At the MACE-MPA-0 (machine-learned potential) level, Fe10Si in C2/m, monoclinic shows a formation energy from the elements of -0.10 eV atom⁻¹.